{"formula": "Sc2AsPO6", "sg": "R3m", "xc": "RPA@r²SCAN", "enthalpy of mixing ΔH_mix from the R3m end members ScAsO3 and ScPO3 [meV per atom]": -1.142}